DFT results

crystal & symmetry & method & result \\
\hline
orthorhombic Ta$_3$Nb$_2$B$_6$(131) surface & Cmmm & r²SCAN & surface energy 2.93 J/m² \\
orthorhombic SrLaAuSi$_3$ & Fmmm & r²SCAN & volume 23.0 Å³ per atom \\
CsTa(PO4)2 & C2/m & HSE06 & net moment 0.00 μB per atom \\
Sr2MgAg2 & C2/c & r2SCAN, at 300 K with vibrations & volume at 300 K with vibrations by r2SCAN 30.00 Å³ per atom \\